Simulation summary

According to PBE+D3, Sn2Si3C4Ge (P3m1) has a DOS near EF (about ±0.4 eV) of 0.098 states/eV per atom.